Computed values

## InAl₅As₅P in #8
PBEsol+D3 results
remark: doubtful
electron effective mass m*: 0.32 m0

## AlB2-type TiB₂ in #191, vanadium atom occupying a titanium lattice site, substitution level 1/8
r2SCAN+D3(BJ)-ATM results
density of states within about 0.4 eV of the Fermi energy: 0.179 states/eV per atom

## anti-CdCl2-type Cs₂O in #166, nitrogen atom occupying an oxygen lattice site, 25% N-doped
DFT (PBE) results
M_tot per cell: 1 μ_B
largest local spin magnetic moment μ_spin: 0.862 μ_B

## WMoS2Te2 in Cm, sheet, 1 layer
HSE06@PBE results
calculated smallest valence-to-conduction band gap at the same k-point: 1.751 eV

## Zr₂CSe in #166, (112̄0) surface, 5.2 Å thick film
DFT (PBEsol) results
mean nearest-neighbour (NN) spacing: 2.377 Å
extent of the slab's atomic coordinates along the surface normal: 4.088 Å
shortest interatomic contact: 2.212 Å

## WSSe, P substituting for S in a sheet, 1 in 12
PET-OMat-S (machine-learned potential) results
substitutional energy: 1.17 eV

## chalcopyrite InCuS₂, (110) surface, 5.8 Å thick film
DFT (PBE) results
E_vac − E_CBM: 4.04 eV
experimental value: InCuS2 (chalcopyrite, I-42d): electron affinity = 4.04 eV

## ordered In₀.₂Al₀.₈P₀.₆As₀.₄ in #160, neutral aluminum-on-phosphorus antisite (next to 3 Al and 1 In), simulation box of 40 atoms
revTPSS results
remark: doubtful
M_tot per cell: 0.222 μ_B
largest local spin magnetic moment μ_spin: 0.030 μ_B